DFT (PBE) gives the ruthenium zinc boride RuZnB4 (space group Pmm2, no. 25) a DOS near E_F (about ±0.4 eV) of 0.373 states/eV per atom.
r2SCAN meta-GGA gives a neutral Ti-on-Mo antisite (site 3 of 3) in TiMo3CN3 (space group P3m1) (32-atom cell) a DOS near E_F (about ±0.4 eV) of 0.335 states/eV per atom.
r2SCAN meta-GGA predicts that PdPtSbBi (space group P3m1, no. 156) has a DOS near E_F (about ±0.4 eV) of 0.523 states/eV per atom.
AM05 predicts that intermetallic Rh3Pt (space group Pm-3m, no. 221) has a DOS near E_F (about ±0.4 eV) of 1.490 states/eV per atom.
DFT (PBEsol) gives Hg substituting for Al (site 4 of 5) in WMoAl10 (space group P312) (1 in 30) a DOS near E_F (about ±0.4 eV) of 0.206 states/eV per atom.
AM05 predicts that a neutral molybdenum monovacancy (VMo) (next to 8 Al and 2 Ni) in intermetallic Mo2CuNiAl8 (space group P4/mmm, no. 123) (24-atom cell) has a DOS near E_F (about ±0.4 eV) of 0.384 states/eV per atom.
DFT (PBE) predicts that a neutral copper-on-aluminum antisite (CuAl) in C16 Al2Cu (24-atom cell) has a DOS near E_F (about ±0.4 eV) of 0.373 states/eV per atom.
DFT (PBE) predicts that Zr5CN4 (space group R-3m, no. 166) has a DOS near E_F (about ±0.4 eV) of 0.300 states/eV per atom.
DFT (PBEsol) predicts that ScLiSn (space group F-43m) has a DOS near E_F (about ±0.4 eV) of 0.235 states/eV per atom.
MS2 predicts that arsenic on the tellurium site (AsTe) in ZrSeTe (space group P-6m2, no. 187) (25% As) (remark: doubtful: the average over energy may be far from the value at the Fermi level itself, and can even change the other way) has a DOS near E_F (about ±0.4 eV) of 0.487 states/eV per atom.
DFT-LDA gives a neutral zirconium-on-nickel antisite (ZrNi) in D019 ZrNi3 (space group P63/mmc, no. 194) (24-atom cell) a DOS near E_F (about ±0.4 eV) of 0.549 states/eV per atom.
r2SCAN meta-GGA gives bismuth on the germanium site (BiGe) in Si4Ge3C (space group P-43m, no. 215) (1 in 24) a DOS near E_F (about ±0.4 eV) of 0.081 states/eV per atom.
rev-vdW-DF2 gives indium on the antimony site (InSb) (site 2 of 2) in platinum bismuth antimonide PtBiSb (space group R3, no. 146) (1 in 8) a DOS near E_F (about ±0.4 eV) of 0.343 states/eV per atom.
MS2 predicts that the cadmium nickel oxide CdNi2O4 (space group I41/amd, no. 141) has a DOS near E_F (about ±0.4 eV) of 0.285 states/eV per atom, a spin polarization ratio near the Fermi energy of 99.87 % and a maximum atom-resolved spin moment of 0.941 Bohr magnetons.
PBE+D3(BJ) gives a neutral tungsten-on-molybdenum antisite (WMo) in tantalum tungsten molybdenum selenide TaWMo2Se8 (space group P-6m2, no. 187) (36-atom cell) a DOS near E_F (about ±0.4 eV) of 0.204 states/eV per atom.
DFT (PBE) gives CuPt-ordered InGaSb2 (space group R3m) a DOS near E_F (about ±0.4 eV) of 0.039 states/eV per atom.
DFT-LDA predicts that a neutral carbon monovacancy (VC) (site 1 of 3) in ordered Ta0.6Nb0.4C (space group C2/m, no. 12) (30-atom cell) has a DOS near E_F (about ±0.4 eV) of 0.348 states/eV per atom.
DFT (PBEsol) predicts that a neutral hydrogen interstitial (H_i) in SiC (carborundum) (space group P63/mmc, no. 194) (48-atom cell) (remark: doubtful) has a DOS near E_F (about ±0.4 eV) of 0.045 states/eV per atom.
DFT-LDA gives a neutral Ti vacancy (site 4 of 4) in Ti2SiGe (space group P21/m) (32-atom cell) a DOS near E_F (about ±0.4 eV) of 0.490 states/eV per atom.
DFT (PBEsol) gives titanium on the niobium site (TiNb) in delta′-niobium(III) nitride (25% Ti) a DOS near E_F (about ±0.4 eV) of 0.321 states/eV per atom.
r2SCAN meta-GGA predicts that a neutral germanium self-interstitial (Ge_i) in ordered Sn0.25Ge0.75 (space group P-4m2, no. 115) (32-atom cell) has a DOS near E_F (about ±0.4 eV) of 0.243 states/eV per atom.
r2SCAN meta-GGA predicts that post-perovskite calcium iridate has a DOS near E_F (about ±0.4 eV) of 0.308 states/eV per atom and a spin polarization ratio near the Fermi energy of -44.03 %.
DFT (PBEsol) predicts that the magnesium nickel sulfide MgNi4S8 (space group R-3m, no. 166) (remark: doubtful) has a DOS near E_F (about ±0.4 eV) of 0.478 states/eV per atom.
r2SCAN meta-GGA gives carbon on the nitrogen site (CN) (site 4 of 4) in hafnium zirconium nitride Hf5Zr2N7 (space group R-3m, no. 166) (4.76% C) a DOS near E_F (about ±0.4 eV) of 0.291 states/eV per atom.